First-principles data

Pb₂SnHfO₆ (space group R3m), -4.5% strain along [112̄0], no Poisson relaxation | DFT-PBEsol | calculated minimum direct band gap: 2.783 eV
Cs2HgSe (space group Fm-3m), on the lattice of Cs2HgTe | GW (G0W0 from LDA) | calculated minimum direct band gap: 2.732 eV
PbSi₇C₈ (space group P3m1) | HSE06@PBE | calculated minimum direct band gap: 1.654 eV
La₂Se₂HI (space group Pmm2) | DFT (LDA) (remark: doubtful: the gap is so narrow that the bands may be crossed or inverted) | calculated minimum direct band gap: 0.467 eV
TiSi₂O₆ (space group C222), 3 GPa | DFT-HSE06 | calculated minimum direct band gap: 6.242 eV
CdSiNSb (space group P3m1), 1.5 GPa | LAK (remark: doubtful: the gap is so narrow that the bands may be crossed or inverted) | calculated minimum direct band gap: 0.025 eV
SnSiO4 (space group Cmmm) | DFT-r2SCAN | calculated minimum direct band gap: 2.983 eV
Ca2NF (space group P-3m1) | DFT-PBE | calculated minimum direct band gap: 1.627 eV